Computed values

We ran r²SCAN on Na₂LiMgB₆C₆ (Cm) and found that its energy of formation is -0.19 eV/atom.